cesium selenite (P321) was studied in GW (G₀W₀@r2SCAN), where its theoretical direct gap E_g,dir equals 6.667 eV.
C10H8N2S2 (P21/c) (at 1 GPa) was studied in HSE06+D3, where its theoretical direct gap E_g,dir equals 3.891 eV.